DFT results

| Crystal | Space group | System | Functional | Remark | Result |
|---|---|---|---|---|---|
| Ga3AsSb2 | No. 44 | neutral As antisite on the Ga site (next to 2 As and 2 Sb), periodic cell with 30 atoms | DFT-PBEsol | - | avg. 1NN radial relaxation around the defect (+ outward, − inward) 0.106 Å; largest atomic shift in the host crystal 0.221 Å |
| MnFeNi2 | I-4m2 | (100) surface, 7.0 Å film | DFT-PBEsol | not the ground state | average distance from each atom to its closest neighbor 2.400 Å; separation of the film's two opposite outermost atomic planes 5.795 Å; minimum atomic pair distance r_min 2.345 Å |
| Co2PtAl intermetallic | No. 139 | (1 0 0)-oriented surface, 5.5-Å-thick slab | DFT-PBEsol | - | net magnetization 0.73 Bohr magnetons per atom |
| Li3Ga2 intermetallic | No. 166 | (0001)-oriented surface, 4.6-Å-thick slab | DFT-PBE | - | calculated energy band gap 0.00 eV |
| magnesium peroxide (MgO2) | No. 205 | neutral Li at an interstitial site, periodic cell with 24 atoms | DFT-r2SCAN | - | total spin moment per cell 1 Bohr magnetons; max. atomic spin moment m_s 0.145 Bohr magnetons |
| Al3In3As2Sb4 | No. 156 | neutral As antisite on the Sb site (site 2 of 4), 48-atom simulation cell, with respect to the elemental phases | PET-OMat-S+D3(BJ) (machine-learned potential) | - | formation energy E_f -0.40 eV |
| BaSnF4 | P4/nmm | sheet, 1 layer | PBE+D3(BJ) | - | formation energy from the elements -3.13 eV atom⁻¹ |
| H2CuSO5 | No. 2 | N substitutional on O (site 2 of 5), x_N = 10% | PBE+D3(BJ) | doubtful | total spin moment per cell 1 Bohr magnetons; max. atomic spin moment m_s 0.631 Bohr magnetons |
| (1 1 0)-oriented ordered TiGa0.5Al0.5 surface | No. 123 | 4.0-Å-thick slab | DFT-PBEsol | doubtful: it includes the strain energy of another functional's geometry | surface energy σ 1.82 J/m^2 |
| scandium gallium nitride Sc2GaN3 | No. 139 | (1 1 0)-oriented surface, 8.8-Å-thick slab | DFT-r2SCAN | - | E_vac − E_CBM 2.50 eV |
| GaIn2P2As | No. 44 | neutral P antisite on the Ga site, periodic cell with 30 atoms | DFT (LDA) | - | avg. 1NN radial relaxation around the defect (+ outward, − inward) 0.017 Å; largest atomic shift in the host crystal 0.187 Å |
| lanthanum iron aluminum oxide La2FeAlO6 | No. 148 | (11-20)-oriented surface, 11.1-Å-thick slab | HSEsol | not the ground state | net magnetization 0.50 Bohr magnetons per atom |
| ordered Zr0.25Ti0.75N | No. 221 | Mo substitutional on Zr, substituted fraction x = 1/4 | DFT-PBEsol | - | electronic DOS in a window of about ±0.4 eV centered on the Fermi energy 0.428 states/eV per atom |
| In4Al4P4Sb3As | Cm | - | SevenNet-l3i5 (machine-learned potential) | - | longitudinal wave velocity of the polycrystalline aggregate 4.515 km s⁻¹; transverse acoustic velocity v_T in polycrystalline form 2.433 km s⁻¹; Debye temperature Θ_D from the average sound velocity 268.5 K |
| (1 0 0)-oriented Te8S surface | No. 5 | 14.7-Å-thick slab | HSE06@PBE | - | E_vac − E_CBM 3.97 eV |
| wurtzite SiGe | P63mc | - | PET-OMAD-S (machine-learned potential) | - | formation energy from the elements 0.02 eV atom⁻¹ |